Li2ZnGa in F-43m, pair: Ga Zn; a learned potential; energy cost of the most favorable two-atom site exchange from a machine learning interatomic potential, in cells relaxed by that potential and not by DFT 0.14 eV; energy above the parent crystal of the most favorable other chemical ordering, from a machine-learning interatomic potential in cells optimized by it and not by DFT (smallest cells, or any if clearly below the parent) 6 meV per atom
ScMgRhPt in F-43m, pair: Pt Rh; a learned potential; energy cost of the most favorable two-atom site exchange from a machine learning interatomic potential, in cells relaxed by that potential and not by DFT 0.12 eV; energy above the parent crystal of the most favorable other chemical ordering, from a machine-learning interatomic potential in cells optimized by it and not by DFT (smallest cells, or any if clearly below the parent) 2 meV per atom
CaCo2Si2 in I4/mmm, pair: Co Si; a learned potential; energy cost of the most favorable two-atom site exchange from a machine learning interatomic potential, in cells relaxed by that potential and not by DFT 2.86 eV; energy above the parent crystal of the most favorable other chemical ordering, from a machine-learning interatomic potential in cells optimized by it and not by DFT (smallest cells, or any if clearly below the parent) 246 meV per atom
RuRhAs2 in Pmn21, pair: Rh Ru; a learned potential; energy cost of the most favorable two-atom site exchange from a machine learning interatomic potential, in cells relaxed by that potential and not by DFT -0.10 eV; energy above the parent crystal of the most favorable other chemical ordering, from a machine-learning interatomic potential in cells optimized by it and not by DFT (smallest cells, or any if clearly below the parent) -14 meV per atom